Computed values

diamond (carbon), substitutional Zr dopant (Zr_C), charge -1, spin 1/2, about D2d symmetry; r2SCAN on HSE06 geometries; net spin magnetization summed over all C sites 0.58 electrons; net spin magnetization summed over all Zr sites 0.42 electrons
3C-SiC [F-43m], P on Si's site next to a vacancy of C, 3C polytype, charge +2, spin 1/2, about C3v symmetry; PBEsol on HSE06 geometries; net spin magnetization summed over all C sites 0.36 electrons; net spin magnetization summed over all P sites 0.30 electrons; net spin magnetization summed over all Si sites 0.34 electrons